Crystal	Space group	Method	Tc within anisotropic Migdal-Eliashberg theory at the r2SCAN level [K]
Nb$_2$PtC	P6$_3$/mmc, hexagonal	anisotropic Eliashberg theory in r2SCAN	7.4